CoIrZn6 (space group Pmm2); r²SCAN; bulk modulus 148 GPa
C6H12N2O8 (space group P-1), at 6 GPa; HSE06+D3; calculated smallest direct gap 5.290 eV; hole mass (harmonic mean over directions) 2.663 m_e
As2MnSc6 (space group P-62m); PET-OMat-S (machine-learned potential); energy of formation -0.7 eV per atom
Nb5Sb (space group Cmmm); r²SCAN; density 8.793 g/cm³; mean distance to the nearest neighbour 2.859 Å; lattice constant a 4.581 Å; lattice constant b 13.73 Å; lattice constant c 3.520 Å; mean distance from the Sb site to its 14 nearest neighbours 3.083 Å
CdKRbTe (space group F-43m); DFT-LDA; mean electron mass 0.34 electron masses
Al4As5In2Sb (space group P3m1), lattice fixed to that of In2Al4P5Sb; M06-SX; calculated smallest direct gap 1.700 eV
Hf2Se10Sn2Zr (space group P-3m1), biaxially strained by -2% in the (0001) plane; r2SCAN+D3(BJ); volume 25 Å³ per atom
Ba4Ga (space group I4/m); TM; density of states within about 0.2 eV of the Fermi level 0.906 states/eV per atom